Formula & Symmetry & Functional & vt (polycrystal) [km s⁻¹] & Elastic Debye temperature θD [K] \\
\hline
CoRh2Al3 & P-3m1 & GGA-PBEsol & 3.792 & 540.6 \\
Zn3HgSe4 & P-43m & PET-OMAD-S (machine-learned potential) & 1.974 & 228.6 \\